Compound, Case, Functional, Remark, Bond dissociation energy at 0 K [eV]
gas-phase dissociation ZrCl3(NEt2) → ZrCl2(NEt2) + Cl, -, r²SCAN-D4//ωB97X-D3(BJ), not checked against measurements, 5.04
gas-phase dissociation tBuCHO → CH3C(CH2)(CH3)CHO + H, "parent molecule: 2,2-dimethylpropanal", PBE0-D3(BJ)//ωB97X-D3(BJ), not checked against measurements, 4.14
gas-phase Ir(O)H fragmenting into IrO and atomic hydrogen, -, PBE0-D3(BJ)//ωB97X-D3(BJ), not checked against measurements; a ground state's spin is unsure, 3.00
the gas-phase dissociation TeHI → TeI + H, -, PBE0-D3(BJ)//ωB97X-D3(BJ), not checked against measurements, 2.44